Within DD-PBE0 on HSE06 geometries, Mg on Hf's site next to Y on Hf's site in HfZrO4 (Pc) (polar orthorhombic phase, Hf and Zr in alternate (001) planes, charge 0, spin 1/2, about C1 symmetry, nucleus: Y with 7 O at 2.14 to 3.00 Å, part of the defect, 4.48 Å from the atom with the most spin) (remark: a lower, rearranged state exists; the isotropic part lacks core polarization) is found to have an isotropic HFCC of ⁸⁹Y of 0.05 MHz and an A_dip(⁸⁹Y) (A∥ = A_iso + 2A_dip) of -0.10 MHz. An antimony-for-yttrium substitution (Sb(Y)) in cubic yttrium oxide (charge +1, spin 1/2, on the Y site with 6 O at a mean 2.28 Å, about C3 symmetry, nucleus: Y with 6 O at 2.24 to 2.32 Å, 4.02 Å from the atom with the most spin, mean of 3 alike) was studied in r2SCAN on HSE06 geometries (remark: this charge is never the stable one; the isotropic part lacks core polarization), where its isotropic HFCC of ⁸⁹Y equals -3.54 MHz and its A_dip(⁸⁹Y) (A∥ = A_iso + 2A_dip) equals -0.40 MHz.